| Compound | System | Theory | Remark | Passivation reaction energy (negative if exothermic) exchanging atoms with orthorhombic S8 and H2 molecules (Fermi level at mid-gap of 4H-SiC) [eV] | Passivation energy using H₂S, liberating 1/2 H₂, negative when exothermic, with EF at gap centre of 4H-SiC [eV] |
|---|---|---|---|---|---|
| Si dangling bond (backed by two C and one N) with added SH near the interface of nitrided SiO2 on 4H-SiC(11-20) | 0.7 Å on the 4H-SiC side of interface 1 | HISS | one site in one model; the site was built around H, so may be tight; a lower structure may be missing; its depth differs with its charge; not checked against measurements | -2.10 | -1.60 |